Relaxed structures from a DFT study of these cases:
- bis(ethylcyclopentadienyl)ruthenium adsorbed on a full inhibitor layer of (dimethylamino)trimethylsilane (bound by SiMe3(NMe2) + H* → SiC3H9* + C2H7N; 2.7 per nm²) on amorphous MoO3 with 4.1 OH per nm² (a model of molybdenum's native oxide)
- the reaction Ru(EtCp)2 → C14H17Ru* + H* (by C-H scission, and then H2O leaves to the gas; Ru(EtCp)2 = bis(ethylcyclopentadienyl)ruthenium) at a full inhibitor layer of (dimethylamino)trimethylsilane (bound by SiMe3(NMe2) + H* → SiC3H9* + C2H7N; 2.7 per nm²) on amorphous MoO3 with 4.1 OH per nm² (a model of molybdenum's native oxide)
- the reaction O-H* + Ru(EtCp)2 → O-Ru(EtCp)* + EtCpH (Ru(EtCp)2 = bis(ethylcyclopentadienyl)ruthenium) at a full inhibitor layer of (dimethylamino)trimethylsilane (bound by SiMe3(NMe2) + H* → SiC3H9* + C2H7N; 2.7 per nm²) on amorphous MoO3 with 4.1 OH per nm² (a model of molybdenum's native oxide)
- the reaction O-[C3H9Si]* + Ru(EtCp)2 → O-Ru(EtCp)* + [C3H9Si]EtCp (Ru(EtCp)2 = bis(ethylcyclopentadienyl)ruthenium) at a full inhibitor layer of (dimethylamino)trimethylsilane (bound by SiMe3(NMe2) + H* → SiC3H9* + C2H7N; 2.7 per nm²) on amorphous MoO3 with 4.1 OH per nm² (a model of molybdenum's native oxide)
- bis(ethylcyclopentadienyl)ruthenium adsorbed on a full inhibitor layer of (dimethylamino)trimethylsilane (bound by SiMe3(NMe2) + H* → SiC3H9* + C2H7N; 2.7 per nm²), less one molecule per cell, on amorphous MoO3 with 4.1 OH per nm² (a model of molybdenum's native oxide)
- the reaction Ru(EtCp)2 → C14H17Ru* + H* (by C-H scission; Ru(EtCp)2 = bis(ethylcyclopentadienyl)ruthenium) at a full inhibitor layer of (dimethylamino)trimethylsilane (bound by SiMe3(NMe2) + H* → SiC3H9* + C2H7N; 2.7 per nm²), less one molecule per cell, on amorphous MoO3 with 4.1 OH per nm² (a model of molybdenum's native oxide)
- the reaction O-H* + Ru(EtCp)2 → O-Ru(EtCp)* + EtCpH (Ru(EtCp)2 = bis(ethylcyclopentadienyl)ruthenium) at a full inhibitor layer of (dimethylamino)trimethylsilane (bound by SiMe3(NMe2) + H* → SiC3H9* + C2H7N; 2.7 per nm²), less one molecule per cell, on amorphous MoO3 with 4.1 OH per nm² (a model of molybdenum's native oxide)
- the reaction O-[C3H9Si]* + Ru(EtCp)2 → O-Ru(EtCp)* + [C3H9Si]EtCp (Ru(EtCp)2 = bis(ethylcyclopentadienyl)ruthenium) at a full inhibitor layer of (dimethylamino)trimethylsilane (bound by SiMe3(NMe2) + H* → SiC3H9* + C2H7N; 2.7 per nm²), less one molecule per cell, on amorphous MoO3 with 4.1 OH per nm² (a model of molybdenum's native oxide)

They can include metastable forms and reference structures, such as a clean host or a free molecule. Learned potentials proposed many of the starting structures, and made any amorphous part.

A slab (C23H48Mo24O75RuSi3), relaxed in r2SCAN+rVV10 with the first 43 atoms held:
174
Lattice="13 0 0 -6.5 11.2583 0 0 0 32.5" pbc="T T F"
O -2.151 4.494 6
O -0.95 9.185 7.229
O 8.567 1.091 7.396
Mo -2.117 4.834 7.626
O -1.539 6.527 7.747
O 6.435 5.624 7.984
O 9.152 5.327 8.115
O -0.499 4.087 8.322
O 10.257 3.019 8.43
O 5.813 8.746 8.506
O 2.169 2.164 8.592
O 3.189 4.625 8.637
Mo -1.074 8.255 8.609
O 0.763 7.199 8.722
Mo 8.963 1.84 8.828
O 2.924 8.847 8.979
O 7.749 3.328 9.081
Mo 7.602 5.463 9.164
O -2.623 8.65 9.317
O 4.824 2.537 9.488
Mo 2.947 3.269 9.6
O 0.022 9.267 9.84
O 9.829 0.616 9.915
O -0.38 1.605 9.937
O 7.693 7.056 9.885
Mo 1.635 8.255 9.87
Mo -0.291 3.282 9.985
O -5.095 9.765 10.029
O 7.378 1.193 10.089
Mo 6.277 8.704 10.109
O -2.503 11.09 10.23
Mo 6.331 2.698 10.397
O 1.331 3.843 10.587
O 6.424 4.612 10.554
O -1.199 6.78 10.633
O 5.244 7.024 10.683
O 5.21 9.742 10.908
Mo -3.538 9.984 10.949
O 9.081 5.018 10.977
O -1.529 3.874 11.064
O 2.178 7.141 11.236
O 3.85 4.557 11.278
O 2.118 9.838 11.312
O 3.012 2.063 11.481
Mo 9.037 0.254 11.636
O 9.062 2.461 11.741
Mo 4.871 5.787 11.878
O -2.665 8.614 12.023
O 6.006 2.45 12.061
Mo 9.635 4.06 12.324
Mo -1.487 7.231 12.254
O 7.346 8.23 12.38
O -4.104 10.88 12.354
O 10.345 0.186 12.668
O 0.168 7.783 12.757
O 7.589 0.52 12.904
O -2.13 5.743 12.934
O 6.131 5.128 12.976
O 3.926 6.726 13.096
Mo 2.77 1.666 13.154
O 0.878 1.964 13.209
Mo 2.03 7.324 13.227
O 4.603 0.78 13.465
O 11.072 3.076 13.507
O 8.561 4.446 13.651
Mo 6.275 1.185 13.972
O 3.296 3.046 13.96
Mo 7.21 8.37 14.101
O 2.376 8.721 14.152
O 1.599 6.058 14.251
Mo -0.514 2.421 14.369
O 5.984 9.566 14.493
O -1.774 7.785 14.56
O 6.543 2.828 14.655
Mo 6.486 4.811 14.827
O 6.822 6.775 14.825
O 2.446 0.525 14.958
O -4.24 8.717 14.982
H 3.095 9.883 15.011
O 12.132 0.973 15.299
O 6.42 0.17 15.352
O 0.052 3.588 15.446
O 4.967 4.868 15.474
O 3.604 10.608 15.469
H -1.44 10.528 15.638
Mo -2.593 8.006 16.033
O -2.198 10.054 16.057
O 9.692 3.391 16.266
Mo 5.212 10.402 16.322
O -3.339 6.35 16.366
H 1.313 9.173 16.364
Mo -4.045 10.847 16.454
H 1.639 7.448 16.585
O 7.332 4.852 16.667
O -5.819 10.512 16.669
O 5.009 8.815 16.845
H 3.128 4.356 17.044
C 1.473 8.392 17.11
Mo 9.26 4.687 17.231
O -1.268 7.695 17.316
H 6.551 2.386 17.383
H 6.63 4.832 17.389
H 4.698 6.513 17.45
O -3.748 9.043 17.522
H 7.123 7.222 17.561
O 2.842 0.703 17.654
H 2.391 8.625 17.657
H 8.815 1.457 17.812
O 11.42 0.097 17.852
H 1.947 11.003 17.947
C 3.377 4.791 18.001
H -1.62 5.703 18.03
C 4.225 5.919 18.215
Si 0.012 8.259 18.237
H -0.408 10.683 18.162
O -2.216 5.009 18.347
C 6.419 2.639 18.425
C 8.785 0.617 18.508
C 7.112 7.52 18.612
H 1.951 2.543 18.659
H 6.167 8.039 18.767
O 8.403 4.13 18.876
C -0.512 9.91 18.924
H 4.723 1.329 19.048
Si -4.452 8.634 18.989
H 0.628 6.036 19.088
Si 10.468 0.35 19.208
C 7.259 3.518 19.206
H 7.107 6.615 19.226
H -1.557 9.898 19.237
H 8.047 0.836 19.281
C 5.48 2.048 19.321
Ru 5.083 4.165 19.258
C 2.885 4.344 19.266
H -5.726 10.761 19.297
H 11.156 2.71 19.438
H 0.879 3.707 19.406
C 1.879 3.258 19.48
C 4.27 6.172 19.622
C 0.34 6.983 19.551
H -2.908 6.79 19.689
H 3.752 9.186 19.651
H 0.098 10.201 19.783
C -4.984 10.193 19.862
C 11.127 1.836 20.094
H 4.812 6.962 20.116
C -3.272 7.73 20.11
H -4.134 10.853 20.052
H -0.51 6.799 20.209
H 1.189 7.303 20.164
C 4.063 10.056 20.235
C 3.449 5.202 20.265
H -2.417 8.329 20.423
H -0.864 1.659 20.473
C 5.697 2.604 20.621
C 6.769 3.546 20.554
H 5.076 9.875 20.601
C 2.007 2.539 20.815
H -5.418 9.925 20.829
H 1.246 1.765 20.914
H 2.982 2.056 20.901
H 10.489 2.087 20.946
H -3.84 7.478 21.013
H 3.401 10.128 21.102
H 8.058 5.068 21.235
H 3.283 5.126 21.329
H 5.135 2.363 21.511
H 1.893 3.224 21.658
C 7.417 4.297 21.671
H 5.797 5.644 22.147
H 8.09 3.615 22.206
C 6.435 4.919 22.656
H 5.786 4.165 23.106
H 6.964 5.427 23.464

A slab (C23H48Mo24O75RuSi3), relaxed in r2SCAN+rVV10 with the first 43 atoms held:
174
Lattice="13 0 0 -6.5 11.2583 0 0 0 32.5" pbc="T T F"
O -2.151 4.494 6
O -0.95 9.185 7.229
O 8.567 1.091 7.396
Mo -2.117 4.834 7.626
O -1.539 6.527 7.747
O 6.435 5.624 7.984
O 9.152 5.327 8.115
O -0.499 4.087 8.322
O 10.257 3.019 8.43
O 5.813 8.746 8.506
O 2.169 2.164 8.592
O 3.189 4.625 8.637
Mo -1.074 8.255 8.609
O 0.763 7.199 8.722
Mo 8.963 1.84 8.828
O 2.924 8.847 8.979
O 7.749 3.328 9.081
Mo 7.602 5.463 9.164
O -2.623 8.65 9.317
O 4.824 2.537 9.488
Mo 2.947 3.269 9.6
O 0.022 9.267 9.84
O 9.829 0.616 9.915
O -0.38 1.605 9.937
O 7.693 7.056 9.885
Mo 1.635 8.255 9.87
Mo -0.291 3.282 9.985
O -5.095 9.765 10.029
O 7.378 1.193 10.089
Mo 6.277 8.704 10.109
O -2.503 11.09 10.23
Mo 6.331 2.698 10.397
O 1.331 3.843 10.587
O 6.424 4.612 10.554
O -1.199 6.78 10.633
O 5.244 7.024 10.683
O 5.21 9.742 10.908
Mo -3.538 9.984 10.949
O 9.081 5.018 10.977
O -1.529 3.874 11.064
O 2.178 7.141 11.236
O 3.85 4.557 11.278
O 2.118 9.838 11.312
O 3.012 2.064 11.48
Mo 9.032 0.256 11.632
O 9.059 2.463 11.739
Mo 4.867 5.79 11.881
O -2.668 8.608 12.019
O 6.008 2.454 12.061
Mo 9.636 4.059 12.322
Mo -1.491 7.228 12.255
O 7.345 8.256 12.373
O -4.099 10.882 12.354
O 10.337 0.197 12.669
O 0.164 7.785 12.758
O 7.58 0.518 12.899
O -2.129 5.734 12.928
O 6.141 5.135 12.957
O 3.923 6.725 13.097
Mo 2.775 1.676 13.156
O 0.882 1.965 13.215
Mo 2.022 7.323 13.225
O 4.606 0.795 13.471
O 11.071 3.073 13.506
O 8.561 4.44 13.655
O 3.296 3.069 13.942
Mo 6.28 1.185 13.981
Mo 7.236 8.393 14.096
O 1.597 6.053 14.247
O 2.373 8.716 14.152
Mo -0.516 2.417 14.372
O 5.985 9.563 14.483
O -1.793 7.763 14.553
O 6.566 2.819 14.664
Mo 6.522 4.822 14.814
O 6.884 6.793 14.816
O -4.227 8.852 14.924
O 2.464 0.556 14.968
H 3.099 9.867 15.024
O 12.127 0.97 15.301
O 6.429 0.175 15.361
O 0.046 3.584 15.45
O 4.999 4.884 15.455
O 3.61 10.588 15.485
H -1.396 10.508 15.69
Mo -2.584 7.993 16.037
O -2.17 10.029 16.073
O 9.718 3.363 16.307
H 1.266 9.117 16.335
Mo 5.227 10.389 16.323
O -3.369 6.282 16.375
Mo -4.025 10.826 16.43
H 1.609 7.397 16.568
O -5.807 10.522 16.648
O 7.36 4.819 16.679
O 5.036 8.799 16.842
H 3.166 4.307 17.055
C 1.438 8.343 17.087
Mo 9.309 4.676 17.263
H 6.566 2.342 17.408
H 6.661 4.743 17.388
O -1.289 7.562 17.358
H 4.729 6.465 17.473
O -3.77 8.995 17.499
H 7.11 7.157 17.598
H 2.358 8.591 17.624
O 2.876 0.646 17.659
H 8.814 1.403 17.823
O 11.433 0.072 17.861
C 3.405 4.742 18.014
H 1.961 10.947 17.963
H -1.633 5.789 18.059
H -0.4 10.641 18.129
C 4.249 5.872 18.235
Si -0.012 8.205 18.229
O -2.155 5.008 18.319
C 8.793 0.565 18.522
C 6.44 2.596 18.451
H 1.949 2.509 18.65
C 7.104 7.489 18.639
H 6.162 8.016 18.783
O 8.411 4.107 18.867
C -0.536 9.87 18.89
Si -4.455 8.605 18.979
H 4.758 1.279 19.092
H 0.672 6.026 19.143
Si 10.479 0.309 19.217
C 7.275 3.487 19.22
H -1.589 9.878 19.174
H 8.055 0.778 19.296
Ru 5.104 4.121 19.285
C 2.905 4.293 19.276
H 7.098 6.601 19.277
H -5.713 10.742 19.283
C 5.511 2.005 19.356
H 11.183 2.664 19.447
H 0.9 3.665 19.441
C 1.898 3.208 19.486
C 4.281 6.125 19.642
C 0.367 6.981 19.581
H -2.913 6.762 19.705
H 3.771 9.144 19.653
C -4.974 10.17 19.848
H 0.055 10.157 19.764
H -4.12 10.823 20.035
C 11.131 1.797 20.11
H 4.818 6.916 20.14
C -3.268 7.713 20.106
H 1.212 7.34 20.176
C 4.083 10.012 20.24
C 3.459 5.153 20.279
H -0.472 6.796 20.253
H -2.405 8.311 20.398
H -0.871 1.616 20.512
C 6.798 3.52 20.573
H 5.098 9.831 20.602
C 5.734 2.569 20.652
H 3.012 1.949 20.848
C 2.049 2.46 20.804
H -5.408 9.905 20.817
H 1.271 1.706 20.913
H 10.475 2.059 20.945
H -3.831 7.486 21.019
H 3.423 10.08 21.109
H 8.077 5.058 21.239
H 3.284 5.078 21.342
H 5.178 2.33 21.547
H 1.982 3.132 21.662
C 7.448 4.281 21.682
H 8.133 3.608 22.213
H 5.819 5.613 22.169
C 6.468 4.895 22.674
H 5.831 4.135 23.13
H 6.999 5.409 23.477

A slab (C9H30Mo24O75Si3), relaxed in r2SCAN+rVV10 with the first 43 atoms held:
141
Lattice="13 0 0 -6.5 11.2583 0 0 0 27.5" pbc="T T F"
O -2.151 4.494 6
O -0.95 9.185 7.229
O 8.567 1.091 7.396
Mo -2.117 4.834 7.626
O -1.539 6.527 7.747
O 6.435 5.624 7.984
O 9.152 5.327 8.115
O -0.499 4.087 8.322
O 10.257 3.019 8.43
O 5.813 8.746 8.506
O 2.169 2.164 8.592
O 3.189 4.625 8.637
Mo -1.074 8.255 8.609
O 0.763 7.199 8.722
Mo 8.963 1.84 8.828
O 2.924 8.847 8.979
O 7.749 3.328 9.081
Mo 7.602 5.463 9.164
O -2.623 8.65 9.317
O 4.824 2.537 9.488
Mo 2.947 3.269 9.6
O 0.022 9.267 9.84
O 9.829 0.616 9.915
O -0.38 1.605 9.937
O 7.693 7.056 9.885
Mo 1.635 8.255 9.87
Mo -0.291 3.282 9.985
O -5.095 9.765 10.029
O 7.378 1.193 10.089
Mo 6.277 8.704 10.109
O -2.503 11.09 10.23
Mo 6.331 2.698 10.397
O 1.331 3.843 10.587
O 6.424 4.612 10.554
O -1.199 6.78 10.633
O 5.244 7.024 10.683
O 5.21 9.742 10.907
Mo -3.538 9.984 10.949
O 9.081 5.018 10.977
O -1.529 3.874 11.064
O 2.178 7.141 11.236
O 3.85 4.557 11.278
O 2.118 9.838 11.312
O 3.049 2.054 11.46
Mo 9.019 0.254 11.623
O 9.061 2.454 11.717
Mo 4.914 5.754 11.888
O -2.703 8.601 11.99
O 5.972 2.429 12.052
Mo 9.666 4.042 12.285
Mo -1.5 7.244 12.254
O 7.173 8.292 12.371
O -4.082 10.898 12.353
O 10.328 0.205 12.653
O 0.161 7.746 12.776
O 7.538 0.503 12.861
O 0.857 2.049 13.009
O -2.145 5.779 12.957
Mo 2.756 1.697 13.139
O 6.089 5.056 13.082
O 3.934 6.689 13.073
Mo 2.006 7.193 13.208
O 11.12 3.136 13.469
O 4.56 0.752 13.631
O 8.612 4.42 13.62
O 3.307 3.093 13.892
Mo 6.292 1.168 14.004
O 1.554 5.831 14.091
Mo 7.082 8.388 14.105
Mo -0.499 2.334 14.244
O 2.3 8.51 14.257
O -1.861 8.102 14.494
O 6.595 2.841 14.628
O 5.705 9.354 14.594
O 6.962 6.728 14.775
O -4.435 9.043 14.837
O 2.125 0.752 14.92
O 12.017 0.815 14.945
Mo 6.711 4.766 14.926
H 2.892 9.799 14.887
H -2.291 10.77 14.971
O 3.337 10.595 15.299
O 6.577 0.226 15.368
O 0.117 3.343 15.471
H -0.727 4.763 15.842
O 5.293 4.862 15.792
O -2.527 10.409 15.849
Mo -2.651 8.326 15.996
O -1.404 5.433 16.098
O 7.976 4.7 16.199
O -3.559 6.844 16.243
O 10.18 3.119 16.272
Mo 4.88 10.507 16.272
Mo -4.399 11.063 16.441
H 1.448 7.273 16.493
H 1.574 9.031 16.639
O 6.848 10.651 16.627
Mo 9.938 4.754 16.656
O 4.664 9.047 17.069
C 1.487 8.101 17.203
O -1.343 8.186 17.224
H 6.555 7.637 17.277
O -3.931 9.318 17.432
O 10.97 0.458 17.56
O 2.408 0.923 17.648
H 8.11 0.953 17.691
H 2.397 7.978 17.797
H 7.47 6.423 18.172
C 7.011 7.411 18.239
H 8.536 2.543 18.334
O 9.928 4.83 18.348
Si -0.014 8.124 18.273
C 8.507 1.479 18.564
H -0.268 5.707 18.617
H -0.063 10.554 18.588
Si -4.738 8.673 18.782
Si 10.191 0.837 19.011
H 6.197 7.357 18.967
H 6.715 10.598 19.163
H -1.61 2.968 19.253
C -0.132 6.568 19.276
H -2.993 7.018 19.341
C -0.142 9.695 19.259
H 7.812 1.329 19.394
H 3.029 9.739 19.376
C -5.492 10.097 19.718
H 0.812 6.428 19.811
H -1.089 9.773 19.793
C 11.269 2.075 19.868
C -3.492 7.831 19.868
C 3.574 10.491 19.95
H -0.94 6.572 20.006
H 0.666 9.763 19.991
H -4.738 10.845 19.972
H -0.744 1.659 20.08
H 4.561 10.085 20.18
H -2.744 8.512 20.275
H -4.026 7.38 20.71
H 7.084 9.717 20.652
H 10.82 2.387 20.814
H 3.045 10.644 20.894

A slab (C9H30Mo24O75Si3), relaxed in r2SCAN+rVV10 with the first 43 atoms held:
141
Lattice="13 0 0 -6.5 11.2583 0 0 0 27.5" pbc="T T F"
O -2.151 4.494 6
O -0.95 9.185 7.229
O 8.567 1.091 7.396
Mo -2.117 4.834 7.626
O -1.539 6.527 7.747
O 6.435 5.624 7.984
O 9.152 5.327 8.115
O -0.499 4.087 8.322
O 10.257 3.019 8.43
O 5.813 8.746 8.506
O 2.169 2.164 8.592
O 3.189 4.625 8.637
Mo -1.074 8.255 8.609
O 0.763 7.199 8.722
Mo 8.963 1.84 8.828
O 2.924 8.847 8.979
O 7.749 3.328 9.081
Mo 7.602 5.463 9.164
O -2.623 8.65 9.317
O 4.824 2.537 9.488
Mo 2.947 3.269 9.6
O 0.022 9.267 9.84
O 9.829 0.616 9.915
O -0.38 1.605 9.937
O 7.693 7.056 9.885
Mo 1.635 8.255 9.87
Mo -0.291 3.282 9.985
O -5.095 9.765 10.029
O 7.378 1.193 10.089
Mo 6.277 8.704 10.109
O -2.503 11.09 10.23
Mo 6.331 2.698 10.397
O 1.331 3.843 10.587
O 6.424 4.612 10.554
O -1.199 6.78 10.633
O 5.244 7.024 10.683
O 5.21 9.742 10.907
Mo -3.538 9.984 10.949
O 9.081 5.018 10.977
O -1.529 3.874 11.064
O 2.178 7.141 11.236
O 3.85 4.557 11.278
O 2.118 9.838 11.312
O 3.02 2.055 11.475
Mo 9.01 0.258 11.621
O 9.051 2.456 11.704
Mo 4.913 5.754 11.887
O -2.689 8.608 11.986
O 5.966 2.433 12.052
Mo 9.669 4.037 12.277
Mo -1.498 7.242 12.254
O 7.282 8.264 12.311
O -4.084 10.889 12.36
O 10.328 0.224 12.64
O 0.167 7.731 12.776
O 7.527 0.509 12.863
O 0.807 1.982 13.037
O -2.149 5.78 12.959
Mo 2.711 1.686 13.149
O 6.097 5.069 13.078
O 3.924 6.674 13.077
Mo 1.973 7.075 13.212
O 11.112 3.111 13.459
O 4.544 0.777 13.642
O 8.616 4.42 13.611
O 3.241 3.084 13.914
O 1.496 5.607 13.88
Mo 6.279 1.19 13.998
Mo 7.162 8.396 14.039
Mo -0.546 2.29 14.278
O 5.79 9.41 14.428
O -1.829 8.123 14.47
O 2.214 8.233 14.452
O 6.599 2.863 14.625
O 6.984 6.759 14.743
O -4.37 9.04 14.82
O 2.089 0.727 14.939
Mo 6.739 4.784 14.917
H 2.856 9.613 14.885
O 11.931 0.806 15.033
H -2.305 10.831 15.003
O 3.341 10.444 15.161
O 6.56 0.26 15.371
O 0.1 3.315 15.475
O 5.33 4.896 15.797
H -0.676 4.799 15.854
O -2.531 10.449 15.875
Mo -2.61 8.364 15.974
O -1.344 5.472 16.119
O 10.236 3.171 16.191
O 8.018 4.739 16.175
Mo 4.863 10.309 16.17
O -3.49 6.869 16.263
Mo -4.442 11.027 16.452
Mo 9.985 4.791 16.64
O 6.819 10.545 16.602
O 4.701 8.746 16.749
H 1.354 9.939 16.756
H 1.828 8.241 16.937
H 6.655 7.518 17.22
O -1.269 8.311 17.179
H 8.627 1.902 17.448
O -3.918 9.3 17.434
C 1.461 9.12 17.469
O 10.869 0.039 17.607
O 2.303 0.889 17.674
H -0.959 2.734 18.036
H 7.513 6.338 18.207
C 7.059 7.33 18.212
H 2.224 9.404 18.2
O 9.957 4.805 18.331
Si -0.13 8.785 18.341
H -0.811 11.139 18.335
C 8.739 1.667 18.506
H 8.005 0.901 18.763
Si -4.713 8.607 18.768
Si 10.449 1.048 18.889
H 0.183 6.428 18.926
H 6.209 7.308 18.9
C -1.172 2.282 19.006
H 8.512 2.568 19.081
C -0.814 10.345 19.087
H 6.662 10.449 19.163
H -0.261 1.782 19.346
H -2.86 7.049 19.305
H -1.838 10.232 19.444
C 0.073 7.35 19.503
H -1.411 3.083 19.709
C -5.516 9.994 19.717
C -3.454 7.78 19.854
H -0.198 10.673 19.929
H -4.802 10.781 19.969
H 0.989 7.485 20.084
H -0.756 7.219 20.196
H 3.179 10.416 20.301
H -2.788 8.481 20.358
C 3.878 11.246 20.421
H -3.997 7.225 20.625
H 7.083 9.589 20.65
H 4.853 10.838 20.69
H 10.027 0.593 21.262

A slab (C23H48Mo24O75RuSi3), relaxed in r2SCAN+rVV10 with the first 43 atoms held:
174
Lattice="13 0 0 -6.5 11.2583 0 0 0 32.5" pbc="T T F"
O -2.151 4.494 6
O -0.95 9.185 7.229
O 8.567 1.091 7.396
Mo -2.117 4.834 7.626
O -1.539 6.527 7.747
O 6.435 5.624 7.984
O 9.152 5.327 8.115
O -0.499 4.087 8.322
O 10.257 3.019 8.43
O 5.813 8.746 8.506
O 2.169 2.164 8.592
O 3.189 4.625 8.637
Mo -1.074 8.255 8.609
O 0.763 7.199 8.722
Mo 8.963 1.84 8.828
O 2.924 8.847 8.979
O 7.749 3.328 9.081
Mo 7.602 5.463 9.164
O -2.623 8.65 9.317
O 4.824 2.537 9.488
Mo 2.947 3.269 9.6
O 0.022 9.267 9.84
O 9.829 0.616 9.915
O -0.38 1.605 9.937
O 7.693 7.056 9.885
Mo 1.635 8.255 9.87
Mo -0.291 3.282 9.985
O -5.095 9.765 10.029
O 7.378 1.193 10.089
Mo 6.277 8.704 10.109
O -2.503 11.09 10.23
Mo 6.331 2.698 10.397
O 1.331 3.843 10.587
O 6.424 4.612 10.554
O -1.199 6.78 10.633
O 5.244 7.024 10.683
O 5.21 9.742 10.908
Mo -3.538 9.984 10.949
O 9.081 5.018 10.977
O -1.529 3.874 11.064
O 2.178 7.141 11.236
O 3.85 4.557 11.278
O 2.118 9.838 11.312
O 2.998 1.998 11.382
Mo 9.064 0.273 11.639
O 9.103 2.4 11.696
Mo 4.9 5.761 11.89
O -2.686 8.618 12.003
O 6.014 2.474 12.085
Mo 9.707 4.033 12.252
Mo -1.511 7.234 12.258
O 7.297 8.462 12.341
O -4.099 10.894 12.357
O 10.355 0.181 12.69
O 0.15 7.733 12.78
O 7.571 0.581 12.903
O 0.843 2.03 13.028
O -2.188 5.776 12.958
Mo 2.733 1.655 13.069
O 6.057 5.066 13.101
O 3.932 6.71 13.07
Mo 1.994 7.181 13.182
O 4.561 0.68 13.506
O 11.113 3.127 13.543
O 8.55 4.338 13.612
O 3.374 3.057 13.749
Mo 6.246 1.172 13.951
O 1.564 5.761 13.979
Mo 7.274 8.501 14.083
Mo -0.497 2.306 14.289
O 2.271 8.469 14.283
O -1.823 8.029 14.53
O 7.35 6.796 14.583
O 5.827 9.343 14.67
Mo 7.054 4.906 14.758
O 2.214 0.746 14.898
O 6.413 2.895 14.89
H -2.211 10.677 14.866
O 12.043 0.792 15.01
O -4.311 9.143 14.964
H 2.947 9.674 14.955
O 6.516 0.287 15.351
O 3.429 10.426 15.414
O 0.156 3.308 15.51
H 3.481 3.467 15.643
O -2.359 10.407 15.791
H 6.112 2.795 15.854
H -0.716 4.682 15.926
O 5.614 5.381 15.946
H 1.938 7.478 16.11
Mo -2.441 8.33 16.102
O 8.156 4.675 16.206
O -1.378 5.361 16.199
Mo 5.005 10.378 16.315
Mo -4.255 11.032 16.409
H 1.198 5.901 16.46
O -3.397 6.926 16.477
O 10.294 3.025 16.578
C 3.716 3.913 16.592
O -5.997 10.644 16.691
Mo 9.993 4.674 16.836
C 4.748 4.895 16.823
C 1.58 6.821 16.897
H 7.589 1.864 17.08
O -0.997 8.184 17.193
O 4.895 8.93 17.159
H 2.444 6.56 17.516
H 5.442 0.297 17.571
O 11.104 0.325 17.627
O 2.595 0.911 17.593
O -3.58 9.446 17.575
C 2.992 3.772 17.801
H 1.243 9.989 17.795
C 6.912 1.95 17.919
H 2.134 3.139 17.947
Si 0.408 7.681 18.017
Ru 5.09 3.181 18.146
H 5.791 7.105 18.146
C 5.804 1.09 18.207
C 4.684 5.316 18.201
O 9.941 4.855 18.527
H 0.615 1.619 18.617
C 1.26 9.239 18.592
H -0.581 2.921 18.68
C 3.589 4.611 18.786
H 2.311 8.996 18.776
C 5.579 6.309 18.865
C 7.048 2.872 19.002
H 7.782 3.66 19.081
H 6.539 5.842 19.094
Si 11.335 0.816 19.217
C -0.239 2.006 19.172
H 0.446 5.559 19.227
H 7.571 7.682 19.208
H -1.167 6.245 19.332
H -3.887 6.831 19.262
Si -3.626 9.303 19.26
H 9.703 2.651 19.381
C -0.105 6.494 19.37
C 5.281 1.473 19.477
H 0.847 9.689 19.494
H -1.279 10.094 19.487
H -5.555 10.841 19.461
H 8.929 1.089 19.73
C -4.435 7.691 19.65
H 5.629 9.744 19.694
H 3.262 4.701 19.812
C 9.836 1.681 19.856
H 4.035 7.414 19.911
H 2.404 0.375 20.021
H 4.435 1.028 19.976
C 6.055 2.568 19.983
H -1.438 8.422 20.036
C -1.927 9.392 20.006
C -4.626 10.682 20
C 4.97 6.894 20.132
H 0.096 2.265 20.18
C 5.031 10.5 20.2
H 0.124 6.869 20.37
H 4.037 10.076 20.365
H 5.648 7.608 20.599
H 8.458 7.571 20.732
H 9.98 1.852 20.928
H 4.755 6.116 20.868
H -2.029 9.74 21.039
H -4.879 10.401 21.027
H 5.479 10.692 21.177
C 5.912 3.218 21.321
H 6.231 4.262 21.251
H 4.858 3.224 21.615
H 7.801 2.509 22.114
C 6.744 2.496 22.383
H 6.436 1.452 22.473
H 6.632 2.971 23.359
